Simulation summary

formula; space group; system; theory; remark; result
F6IrZn; #148; Cu_i⁰, 32-atom cell, μ_i = μ_i(pure element); r2SCAN+D3(BJ)-ATM; doubtful: it includes the strain energy of another functional's geometry; ΔE_f 0.42 eV
BCuHg2S4; #82; (100) surface plane, 10.9 Å slab; r2SCAN+rVV10; -; VBM depth below vacuum 5.79 eV
Heusler Co2GaMn; -; -; PBEsol+DMFT; -; "maximum PM-phase persistent d-shell moment 3.295 μ_B; largest unscreened (instantaneous) d-shell local moment 3.507 μ_B"
fluorite-type PtSn2; -; (311) surface plane, 5.8 Å slab; r2SCAN+rVV10; doubtful; WF 4.57 eV
BaFeS2O8; P-3; neutral Cu interstitial, 36-atom cell; DFT-PBEsol; -; "net spin magnetisation per cell 11 μ_B; highest spin moment of any atom 3.244 μ_B"
CaCr2O8Sr; #12; -; rVV10; doubtful: it includes the strain energy of another functional's geometry; formation energy referenced to the Imma phases of CaCrO4 and SrCrO4 -0.161 meV per atom
cubic perovskite cesium strontium fluoride; -; Cl_F, substitution level 1/21; hybrid DFT (HSE06); -; "computed max. energy gap near E_F 7.432 eV; computed ε(lowest unoccupied) − ε(highest occupied) 7.432 eV"
Ag3Ga2Sr; #191; Pb_Ga, substitution level 1/12; SG4; -; DOS within ~0.4 eV of E_F 0.453 states/eV per atom
Mg2Pd8Zn; #123; Pt_Pd (site 1 of 3), substitution level 1/32; DFT (r2SCAN); -; "a-axis length 3.959 Å; c 10.90 Å; average of the 12 shortest interatomic distances from the doping site 2.777 Å; change in average atomic volume -0.004 %"
As4Ba8SSe; #216; -; DFT-PBEsol; -; "hole effective mass (harmonic mean over directions) 1.414 m_e; formation energy referenced to the Fd-3m phases of Ba4As2S and Ba4As2Se 0.792 meV per atom"
Ag2CaF8Ge; #65; (010) surface plane, 11.4 Å slab; MS-B86bl; -; VBM depth below vacuum 6.09 eV
AlMn2Si; #123; Ga_Si, substitution level 1/8; DFT-PBEsol; -; substitution energy 0.98 eV
Ca2Ga3Ni2; #12; -; MACE-MPA-0 (machine-learned potential); -; formation energy -0.48 eV atom⁻¹
AuPd14Zr; #123; Au_Pd⁰ (site 5 of 5), 32-atom cell, μ_i = μ_i(pure element); DFT (r2SCAN); -; ΔE_f -0.12 eV
Ti2CoGa3; P63/mmc; (10-10) surface, 8.7 Å film; HISS; -; net magnetization 0.65 Bohr magnetons per atom
Zr5TaZn4; P4/mmm; -; HISS; -; DOS within ~0.2 eV of E_F 0.425 states/eV per atom
Co3Ta4; #191; B_i⁰, 28-site supercell; r2SCAN+rVV10; -; DOS within ~0.4 eV of E_F 0.830 states/eV per atom
RuSi2Ta2; #12; (001) surface plane, 7.9 Å slab; r2SCAN-L; doubtful: it includes the strain energy of another functional's geometry; surface energy 2.51 J/m²
Zr2AgAl2; P4/mbm; -; DFT-PBEsol; -; DOS within ~0.4 eV of E_F 0.506 states/eV per atom
AlIn3PSb3; #160; Bi_Sb (next to 1 Al and 3 In), Bi doping level: 8.33%; DFT (r2SCAN); -; "a-axis length 4.461 Å; c 43.83 Å; average of the 4 shortest interatomic distances from the doping site 2.804 Å; change in average atomic volume 0.548 %"
RbKN4; C2/m; (010) surface, 8.9 Å film; DFT (r2SCAN); -; DOS within ~0.2 eV of E_F 0.715 states/eV per atom
O3RuTi; #148; C_i⁰, 40-atom cell, μ_i = μ_i(pure element); DFT-PBEsol; -; ΔE_f 3.83 eV
Ta4CoP; P4/mcc; (101) surface, 3.8 Å film; HSEsol; -; DOS within ~0.2 eV of E_F 0.582 states/eV per atom
CMo6N3Ti2; #5; Vac_N⁰ (next to 6 Mo), 36-atom cell, μ_i = μ_i(pure element); DFT (r2SCAN); -; ΔE_f 1.72 eV